Simulation summary

vdW-DF3-opt1 predicts that ZnHg2BiI3 (space group Pm) (remark: doubtful: it includes the strain energy of another functional's geometry) has a formation energy of -0.4 eV per atom.

PET-OMat-S (machine-learned potential) gives Co3IrAl2Ga2 (space group No. 47) a formation energy of -0.5 eV per atom.

HSE06 hybrid DFT predicts that Nb4AuSiC2 (space group No. 187) (remark: doubtful: it includes the strain energy of another functional's geometry) has a formation energy of -0.6 eV per atom.

DFT (PBEsol) gives HfTiAuCu (space group No. 99) a formation energy of -0.3 eV per atom.

DFT (PBEsol) gives NiPtBi2 (space group No. 164) a formation energy of -0.2 eV per atom.

SevenNet-l3i5 (machine-learned potential) gives ScV2B6 (space group No. 191) a formation energy of -0.8 eV per atom.

MACE-MPA-0 (machine-learned potential) predicts that Mn2Fe4Ni (space group R-3m) has a formation energy of 0.1 eV per atom.

PET-OMat-S (machine-learned potential) predicts that MgScCu2 (space group No. 225) has a formation energy of -0.2 eV per atom.

OFR2 gives SrAu2Zn2 (space group No. 139) (remark: doubtful: it includes the strain energy of another functional's geometry) a formation energy of -0.5 eV per atom.

r2SCAN meta-GGA predicts that Ca2AgIn (space group No. 51) (remark: doubtful: it includes the strain energy of another functional's geometry) has a formation energy of -0.4 eV per atom.

DFT-LDA gives Mg3Ni2In2 (space group No. 166) (remark: doubtful: it includes the strain energy of another functional's geometry) a formation energy of -0.1 eV per atom.

HSE06 hybrid DFT predicts that Zr4OsRu3Fe4Sn4 (space group No. 215) has a formation energy of -0.3 eV per atom.

rev-vdW-DF2 predicts that Bi2SeSCl2 (space group No. 26) has a formation energy of -0.8 eV per atom.

PET-OMAD-S (machine-learned potential) gives Hg2Al3GaSe4Te4 (space group No. 5) a formation energy of -0.5 eV per atom.

SevenNet-l3i5 (machine-learned potential) gives Ir2InO6 (space group No. 162) (remark: doubtful: the cell's symmetry or starting geometry may have kept it from a lower structure) a formation energy of -0.9 eV per atom.

r2SCAN meta-GGA gives CsCuCdS2 (space group No. 67) a formation energy of -0.9 eV per atom.